DFT results

orthorhombic SrSnS3 (Pnma, no. 62) (+3% [100] uniaxial strain) was studied in HSEsol (remark: doubtful: the step to a band edge, which was taken from another method's bands, may not hold here), where its theoretical smallest direct gap equals 1.875 eV.
Within PBE, tetragonal GaAlO3 (I4/mcm, no. 140) is found to have a volume of 9.8 Å³ per atom.